Computed values

MnSeO4 (Cmcm), ISPIN = 1
functional: DFT-PBEsol
calculated density: 4.952 g/cm^3
mean distance to the closest neighbouring atom: 1.772 Å
measured: MnSeO4 (α, NiSO4 type, Cmcm): density 4.175 g/cm³ (X-ray density)

SnCl4 (P2/c)
functional: DFT (LDA)
average volume per atom: 24.2 Å³ per atom

cubic perovskite LaAlO3, shear strain of +2.25% between the [001] and [110] directions
functional: DFT-PBEsol
electron effective mass: 0.52 m0

CdSn3O4, 2D slab
functional: PBEsol+U
electron effective mass: 3.39 m0

Pb3Zr2TiO9 (Cm), +2.25% uniaxial strain along [001]
functional: CHGNet 0.3.0+D3(BJ) (machine-learned potential)
average volume per atom: 14.2 Å³ per atom

Ge3N4 (I-43d)
functional: HSE06@PBE
calculated bandgap: 3.33 eV

TiReS3Se (P3m1)
functional: PBE+D3(BJ)
average volume per atom: 18.5 Å³ per atom

CrNbS4 (P-6m2), 2 GPa
functional: rVV10
remark: doubtful
average volume per atom: 17.7 Å³ per atom

MgAl2NbO6 (R32)
functional: DFT-r2SCAN
average volume per atom: 9.4 Å³ per atom

HgZnTe2 (P3m1)
functional: DFT-PBE
remark: without LO-TO splitting
maximum zone-center phonon frequency (no LO-TO splitting): 161 cm⁻¹

Mn3PtO (P-4m2), +1.6% uniaxial strain along [110]
functional: DFT-r2SCAN
magnetization M: 0.00 μ_B/atom

W4S7Te (P3m1), +3% uniaxial strain along [11-20], other dimensions held
functional: GFN1-xTB (tight binding)
hole eff. mass (directional harmonic avg.): 0.713 m0
strain energy Es: 9.479 meV per atom
σ_uniaxial (tensile > 0): 5.592 GPa